Simulation summary

Compound; Symmetry; Functional; Remark; Mixing energy relative to Ge5Se6 and Ge5S6 in the C2/m structure [meV atom⁻¹]
Ge5Se3S3; Cm; DFT (r2SCAN); doubtful: it includes the strain energy of another functional's geometry; 6.152